DFT results

YMnTiSn2 (space group I-4m2)
functional: PBEsol+SOC
remark: doubtful
density of states within about 0.2 eV of the Fermi level: 0.663 states/eV per atom
largest spin moment on one atom: 2.661 μB
largest orbital moment on one atom, in size: 0.028 μB

monoclinic C2HgN2Se2 (space group P2_1/c)
functional: DFT-LDA
remark: doubtful: it includes the strain energy of another functional's geometry
formation energy: 0.44 eV per atom

trigonal cobalt platinum palladium silicide (CoPtPd2Si5) (space group P3m1)
functional: HSEsol+SOC
density of states within about 0.2 eV of the Fermi level: 0.277 states/eV per atom

hexagonal AuCN (space group P6mm)
functional: PET-MAD-S 1.6+D3(BJ) (machine-learned potential)
remark: doubtful: it relaxed to a cell whose proportions differ from the given one's by over 8%
volume: 15.9 Å³ per atom

orthorhombic SiS2 (space group Ibam)
functional: RS-DDH
remark: doubtful: the result may owe much to the strain of another method's geometry
onset of strong absorption (10 per μm): 6.096 eV
reflectance at 589 nm: 11.53 %
refractive index at 589 nm: 2.029
refractive index at 193 nm: 2.663
extinction coefficient at 193 nm: 0.293

tetragonal Li2MgSiS4 (space group I-42m), on the lattice of MgLi2SiSe4
functional: r2SCAN-L
theoretical band gap: 2.93 eV

tetragonal FeCo5Al4 intermetallic (space group P4/mmm), at 5 GPa
functional: PBEsol+SOC
theoretical band gap: 0.00 eV

monoclinic C6H9N3S2 (space group P2_1)
functional: rVV10
remark: doubtful
hole mass (harmonic mean over directions): 3.095 m_e